Simulation summary

Calculations on the BAlAsSb(11-20) surface [No. 160] (thickness t = 5.8 Å) with r²SCAN (remark: doubtful: the gap is so narrow that the bands may be crossed or inverted) yield a theoretical smallest direct gap of 0.235 eV.
With HSE06, we obtain for a film with its surfaces parallel to the (11-20) planes of AlBAs$_{2}$ (approx. thickness: 9 Å, orientation: {110} (parent cubic basis)) a theoretical smallest direct gap of 1.519 eV.
With GLLB-SC, we obtain for a film with its surfaces parallel to the (001) planes of MgO (about 8 Å thick, with cadmium in place of the outermost magnesium) a theoretical smallest direct gap of 2.909 eV.
With PBE+D3, we obtain for the Al$_{2}$PAs(010) surface [No. 8] (thickness t = 4.0 Å) a theoretical smallest direct gap of 2.213 eV.
Calculations on a two-dimensional (2D) nanosheet of TiTe$_{2}$ [No. 160] (2-layer slab) with rev-vdW-DF2 (remark: doubtful: the gap is so narrow that the bands may be crossed or inverted) yield a theoretical smallest direct gap of 0.383 eV.
Calculations on Cd$_{2}$Zn$_{2}$SeTe$_{3}$ [No. 160] with GGA-PBE yield a theoretical smallest direct gap of 0.426 eV.
With HSE06@PBE, we obtain for the (110) surface of zinc-blende InP [F-43m] (4.2 Å film) a theoretical smallest direct gap of 2.565 eV. When bulk InP (sphalerite, F-43m) is measured, the band gap is 1.35 eV (at Γ).
Calculations on a two-dimensional (2D) nanosheet of γ-In$_{2}$S$_{3}$ (2-layer slab) with PBE+D3 yield a theoretical smallest direct gap of 0.965 eV. Experimentally, bulk In2S3 (β, tetragonal, spinel type, I41/amd) has a smallest direct gap of 2.03 eV.
Calculations on K2CuAs [Cmcm] with HSE06 yield a theoretical smallest direct gap of 1.878 eV.
With HSE06, we obtain for the alpha-cristobalite-like CO$_{2}$(001) surface (thickness t = 9.9 Å) a theoretical smallest direct gap of 7.814 eV.
With HSE06@PBE, we obtain for the (100) surface of CsKH2F4 [I422] (5.9 Å film) (remark: doubtful: the cells may differ in a second way, such as a distortion that only some of them made, so their differences needn't come from the stated change) a theoretical smallest direct gap of 8.581 eV.
With LDA, we obtain for the (110) surface of CaH2 [Fm-3m] (5.7 Å film) a theoretical smallest direct gap of 1.118 eV.
With LDA, we obtain for the Hg$_{2}$SeTe(11-20) surface [No. 156] (thickness t = 9.1 Å) a theoretical smallest direct gap of 0.748 eV.
With r²SCAN, we obtain for the Sc$_{3}$AlN$_{4}$(11-20) surface [No. 166] (thickness t = 7.8 Å) a theoretical smallest direct gap of 0.577 eV.
Calculations on a two-dimensional (2D) nanosheet of InSbTe$_{3}$ [No. 160] (1L) with r2SCAN+rVV10 yield a theoretical smallest direct gap of 1.167 eV.
With PBE+D3(BJ), we obtain for a two-dimensional (2D) nanosheet of HfSSe [No. 164] (1L) a theoretical smallest direct gap of 1.603 eV.